Computed values

PET-OMat-S (machine-learned potential) predicts that a neutral Zn vacancy in Hf2CuZn6 (P-3m1) (27-atom cell, from the pure elements) has an E_form of 0.52 eV.
DFT-HSE06 gives neutral interstitial potassium (Kᵢ) in K₃Ag₃Sb₂ (R3̄m, No. 166) (relative to the pure elements, supercell of 32 atoms) (remark: doubtful: it includes the strain energy of another functional's geometry) an E_form of 1.40 eV.
DFT-HSE06 gives a neutral interstitial hydrogen atom (Hᵢ) in MgHf₂O₅ (Cmc2₁, No. 36) (relative to the pure elements, supercell of 32 atoms) an E_form of 2.09 eV.
rVV10 gives a neutral interstitial copper atom (Cuᵢ) in MnS₂ (manganese disulphide) (Pm, No. 6) (24-atom host supercell, Mn-rich regime) an E_form of 0.15 eV.
DFT-PBEsol gives a neutral missing nitrogen atom (VN) (next to 1 Ga) in In₂Ga₂N₃As (R3m, No. 160) (relative to the pure elements, supercell of 32 atoms) an E_form of 1.32 eV.
DFT (LDA) predicts that a neutral nickel antisite on the silver site (NiAg) in Ni₃AgAl₄ (P4/mmm, No. 123) (relative to the pure elements, supercell of 32 atoms) (remark: doubtful: it includes the strain energy of another functional's geometry) has an E_form of -0.34 eV.
DFT-r2SCAN predicts that a neutral indium antisite on the hafnium site (InHf) in HfMn₄In (F4̄3m, No. 216) (relative to the pure elements, supercell of 24 atoms) (remark: doubtful) has an E_form of 0.71 eV.
DFT-HSE06 gives a neutral silicon antisite on the magnesium site (SiMg) in Mg₃RhAl₃Si₂ (P31m, No. 157) (relative to the pure elements, supercell of 54 atoms) (remark: doubtful: it includes the strain energy of another functional's geometry) an E_form of 1.06 eV.
DFT-HSE06 predicts that a neutral interstitial hydrogen atom (Hᵢ) in La₈As₃PS₄ (R3̄m, No. 166) (relative to the pure elements, supercell of 32 atoms) (remark: doubtful: it includes the strain energy of another functional's geometry) has an E_form of 0.23 eV.
DFT-HSE06 gives a neutral niobium antisite on the hafnium site (NbHf) (site 5 of 5) in TiHf₅NbC₇ (Cm, No. 8) (relative to the pure elements, supercell of 42 atoms) (remark: doubtful: it includes the strain energy of another functional's geometry) an E_form of 0.36 eV.
DFT-HSE06 predicts that a neutral missing carbon atom (VC) (next to 3 Hf and 3 Ta) in HfTa₃C₂As₂ (P3m1, No. 156) (relative to the pure elements, supercell of 32 atoms) (remark: doubtful: it includes the strain energy of another functional's geometry) has an E_form of 2.88 eV.
r2SCAN+SOC gives a neutral missing gold atom (VAu) (next to 5 Au, 1 Ca and 4 Pt) in CaPt₄Au₈ (C2/m, No. 12) (relative to the pure elements, supercell of 26 atoms) (remark: doubtful: it includes the strain energy of another functional's geometry) an E_form of 0.65 eV.
r2SCAN+D3(BJ) gives a neutral Pt vacancy (next to 3 Se and 3 Te) in TiPt2Se3Te3 (P3m1) (36-atom cell, from the pure elements) an E_form of 2.84 eV.
DFT-PBEsol predicts that a neutral missing carbon atom (Va_C) (next to 1 V and 5 Zr) in Zr₃V₂C₅ (C2/m, No. 12) (relative to the pure elements, supercell of 30 atoms) has an E_form of 0.28 eV.
DFT-r2SCAN predicts that a neutral missing lead atom (VPb) (site 4 of 4) in Pb₃Se₂Te (P2/m, No. 10) (relative to the pure elements, supercell of 24 atoms) has an E_form of 2.39 eV.
DFT-r2SCAN predicts that a neutral arsenic antisite on the titanium site (AsTi) in ordered Zr₀.₅Ti₀.₅AsTe (Imm2, No. 44) (relative to the pure elements, supercell of 30 atoms) has an E_form of 4.31 eV.
DFT-PBEsol predicts that a neutral missing copper atom (VCu) (site 2 of 3) in LaNi₆Cu₆ (C2/m, No. 12) (relative to the pure elements, supercell of 26 atoms) has an E_form of 1.28 eV.
DFT-HSE06 gives a neutral missing chlorine atom (VCl) in cubic cesium cadmium trichloride (Pm3̄m, No. 221) (relative to the pure elements, supercell of 35 atoms) (remark: doubtful: it includes the strain energy of another functional's geometry) an E_form of 2.96 eV.
DFT-PBEsol predicts that a neutral selenium antisite on the tantalum site (SeTa) in a sheet of TaSe₂ (tantalum(IV) selenide) (36-atom host supercell, Se-rich regime) has an E_form of 0.80 eV.
DFT-PBEsol gives a neutral missing tin atom (VSn) in Ag₂SnTe₃ (Cc, No. 9) (relative to the pure elements, supercell of 36 atoms) an E_form of 1.89 eV.
DFT-r2SCAN predicts that a neutral silicon antisite on the germanium site (SiGe) (site 3 of 4) in ordered Ge₀.₈Si₀.₂ (C2/m, No. 12) (30-atom host supercell, Si-rich regime) has an E_form of 0.04 eV.
r2SCAN+D3(BJ)-ATM predicts that a neutral yttrium antisite on the silver site (YAg) in YAgS₂ (P3m1, No. 156) (relative to the pure elements, supercell of 36 atoms) (remark: doubtful: it includes the strain energy of another functional's geometry) has an E_form of -1.19 eV.
DFT-HSE06 gives a neutral platinum antisite on the phosphorus site (PtP) (4-fold site) in Ca₂ScPt₇P₃ (I4̄m2, No. 119) (relative to the pure elements, supercell of 26 atoms) (remark: doubtful: it includes the strain energy of another functional's geometry) an E_form of 3.09 eV.
BEEF-vdW gives neutral interstitial potassium (Kᵢ) in K₂P₃ (Fddd, No. 70) (40-atom host supercell, P-rich regime) (remark: doubtful: it includes the strain energy of another functional's geometry) an E_form of 2.58 eV.